Computed values

Calculations on the hafnium titanium phosphide Hf2TiP2 [P4/mbm, #127] with DFT-r2SCAN yield a permittivity at 633 nm (ε1) of 2.1 and a permittivity at 633 nm (ε2) of 16.
Calculations on Ir3CuGa4 [I4/mmm] with DFT-r2SCAN yield a permittivity at 633 nm (ε1) of -5.8 and a permittivity at 633 nm (ε2) of 23.
Calculations on intermetallic MgNiPdZn [I-4m2, #119] with DFT-r2SCAN yield a permittivity at 633 nm (ε1) of -6.4 and a permittivity at 633 nm (ε2) of 14.
Calculations on the yttrium magnesium sulfide YMg4S5 [I4/mmm, #139] with DFT-r2SCAN yield a permittivity at 633 nm (ε1) of 2.8 and a permittivity at 633 nm (ε2) of 0.72.